- HfSiO4 (I41/amd), P on Si's site next to a vacancy of Si, charge -3: r2SCAN (remark: such values missed their lab check, which had only other elements) initial-state chemical shift of the hafnium 4f binding energy for one atom 3.2 Å from the centre of the defect, referenced to the perfect lattice -1.21 eV, initial-state chemical shift of the hafnium 4f binding energy for one atom 4.5 Å from the centre of the defect, referenced to the perfect lattice -1.29 eV
- monoclinic HfO2 (P21/c), Al on Hf's site next to interstitial Cu, charge -2: r2SCAN (remark: such values missed their lab check, which had only other elements) initial-state chemical shift of the hafnium 4f binding energy for one atom 3.0 Å from the centre of the defect, referenced to the perfect lattice -0.75 eV, initial-state chemical shift of the hafnium 4f binding energy for one atom 3.3 Å from the centre of the defect, referenced to the perfect lattice -0.32 eV, initial-state chemical shift of the hafnium 4f binding energy for one atom 3.7 Å from the centre of the defect, referenced to the perfect lattice -0.86 eV, initial-state chemical shift of the hafnium 4f binding energy for one atom 4.0 Å from the centre of the defect, referenced to the perfect lattice -0.55 eV, initial-state chemical shift of the hafnium 4f binding energy for one atom 5.7 Å from the centre of the defect, referenced to the perfect lattice -0.57 eV, initial-state chemical shift of the hafnium 4f binding energy for one atom 5.9 Å from the centre of the defect, referenced to the perfect lattice -0.54 eV
- HfZrO4 (Pc, #7), N-Sr pair (NO–SrHf), polar orthorhombic phase, Hf and Zr in alternate (001) planes, charge -1, on the O site with 2 Hf at 2.12 to 2.24 Å and 2 Zr at 2.15 to 2.26 Å: r2SCAN (remark: such values missed their lab check, which had only other elements; the frozen core may make Hf's shifts 10 to 20% too large) initial-state chemical shift of the hafnium 4f binding energy for one atom 2.6 Å from the centre of the defect, referenced to the perfect lattice -0.42 eV